LAK on r²SCAN geometries run on amorphous In-Ga oxide (In:Ga = 1:5), O atom (bonded to 1 In and 3 Ga at 1.91 to 2.37 Å), defect-free, quenched sample 1 (remark: such values missed their lab check; a learned potential made the glass) finished: ¹⁷O NMR quadrupolar coupling parameter C_Q = -1.53 MHz